Computed values

Crystal	Symmetry	Method	Result
ZrCoAs	R3m	r²SCAN	formation enthalpy -0.81 eV atom⁻¹
LaMn3Cr4O12	Im-3	HSE06	calculated energy gap 3.44 eV
ScCo4As2	P4_2/mnm	r²SCAN	maximum local magnetic moment 1.60 μ_B; net magnetization 0.74 T; spin polarization ratio at the Fermi energy (absolute value) 44 %; FM stabilisation energy against the most favourable competing order 14 meV per magnetic atom
ZnBeSe2	C222	r2SCANh	calculated energy gap 3.70 eV